First-principles data

crystal, system, functional, remark, "d(Ge-O) of the new bond, product [Å]"
amorphous SiO₂ surface bearing 4.1 OH groups per nm², "reaction O-H* + O-GeI3* → (O)2GeI2* + HI (later ligand exchange; following O-H* + GeI4 → O-GeI3* + HI; the grafted Ge is bonded to one O of the surface), lateral cell area of 1.45 nm²", r2SCAN+rVV10, one patch of a glass that a learned potential made, 1.79